Simulation summary

Compound	Symmetry	Theory	Result
monoclinic intermetallic Ag₈Zn₂Al	C2/m	r²SCAN	interband ε2 (3 eV) 6.3; interband ε2 (5 eV) 3.5
K2SbF5	Cmcm	r²SCAN	hole mass (along c) 5.4 m_e; hole mass (along b) 11 m_e; hole mass (along a) 23 m_e
tetragonal intermetallic MgCu₃	I4/mmm	r²SCAN	reflectance (450 nm) 41 %; reflectance (550 nm) 71 %; reflectance (633 nm) 89 %; reflectance (650 nm) 90 %
tetragonal ordered Sr₀.₅Ca₀.₅Se	P4/mmm	r2SCAN+rVV10	nearest neighbours (Ca–Se) 3.04 Å; nearest neighbours (Sr–Se) 3.04 Å
monoclinic K₂CrH₂F₈	P2₁/c	r2SCAN+U	field gradient Vzz (K) -0.91 ×10²¹ V/m²; field gradient's asymmetry (K) 0.49; quadrupole coupling size (K) 1.33 MHz; highest NQR line (K) 0.692 MHz; field gradient Vzz (Cr) -7.56 ×10²¹ V/m²; field gradient's asymmetry (Cr) 0.09
K3BiAs6Se12	P-3	r2SCAN+rVV10	mean electron effective mass 0.50 m_e
rhombohedral Ca₂Mg(BO₃)₂	R3̄m	r2SCAN shifted to the HSE06 gap	refractive index at 589 nm (across c) 1.77; refractive index at 589 nm (along c) 1.68
CoNi2	I41/amd	r²SCAN	net magnetic moment 1.13 μB/atom
tetragonal Cs₃Ag₂Br₆ (cesium silver bromide)	I4/mmm	r2SCAN+rVV10	absorption of a small sphere in water (400 to 700 nm) 3.5 μm²/μm³; absorption of a small sphere in water (700 to 1350 nm) 7.7 μm²/μm³
BiFeO3	P4mm	r2SCAN with spin–orbit coupling	magnetic anisotropy constant -1.93 MJ/m³; magnetic anisotropy energy -0.80 meV per magnetic atom
BaMg9Al3	C2/m	r²SCAN	unscreened plasma energy of free electrons 4.43 eV; least unscreened plasma energy over polarisations 3.57 eV; lowest plasmon 11.14 eV; plasmonic quality −ε1/ε2 at 633 nm 1.1; sunlight absorbed by an opaque piece 22 %; daylight through a 10 nm film 18 %
triclinic CrSO₄·5H₂O	P1̄	r2SCAN+U+rVV10	electron density of states mass 12 m_e; effective density of conduction states at 300 K 1.1e+21 per cm³; distance to the next conduction band of its spin 0.07 eV; distance to the conduction bottom of the other spin 0.33 eV; hole density of states mass 15 m_e; effective density of valence states at 300 K 1.5e+21 per cm³